r2SCAN meta-GGA predicts that FeGa5 (I4/mcm) has a bulk elastic modulus of 82 GPa.
r2SCAN+rVV10 predicts that MnMgSe2 (No. 160) has a bulk elastic modulus of 53 GPa.
r2SCAN meta-GGA gives SrMg2Al2N4 (Cm) a bulk elastic modulus of 138 GPa.
r2SCAN meta-GGA gives ZrY2N3 (No. 139) a bulk elastic modulus of 194 GPa.
r2SCAN meta-GGA predicts that HgCuSeCl (No. 55) has a bulk elastic modulus of 35 GPa.
r2SCAN meta-GGA predicts that IrRuCoW (No. 47) has a bulk elastic modulus of 302 GPa.
r2SCAN meta-GGA predicts that Tl2Pt3 (No. 194) has a bulk elastic modulus of 129 GPa.
r2SCAN meta-GGA gives W3Ca3N5 (No. 2) a bulk elastic modulus of 116 GPa.
r2SCAN meta-GGA predicts that AlCu3 (No. 71) has a bulk elastic modulus of 151 GPa.
r2SCAN meta-GGA predicts that MgAg2P2S6 (No. 15) has a bulk elastic modulus of 31 GPa.
r2SCAN meta-GGA predicts that ErPtBi (F-43m) has a bulk elastic modulus of 102 GPa.
r2SCAN+U predicts that CoSr2O4 (No. 64) has a bulk elastic modulus of 117 GPa.
r2SCAN meta-GGA gives GaCr5 (No. 65) a bulk elastic modulus of 111 GPa.
r2SCAN meta-GGA gives PtCaGeSi2 (No. 107) a bulk elastic modulus of 104 GPa.
r2SCAN meta-GGA predicts that BiCo6Y12 (No. 204) has a bulk elastic modulus of 55 GPa.
r2SCAN meta-GGA gives BaPt4Ga6 (P-6m2) a bulk elastic modulus of 126 GPa.